r2SCAN+rVV10 run on orthorhombic Rb-Li-Al-Bi compound Rb2LiAlBi2 [Ibam] finished: formation energy from the elements = -0.53 eV/atom